Computed values

compound & symmetry & case & theory & E_bind (single Na interstitial) [eV] & voltage on addition of one Na atom [V] & relaxation volume of one Na interstitial [Å3] & change in total magnetic moment of the cell on adding one Na atom [μB] & initial Na insertion voltage [V] \\
\hline
Na5LuMo4O16 & I41/a & interstitial Na & r2SCAN & -0.26 & -0.26 & 7.9 & 1 & -0.26 \\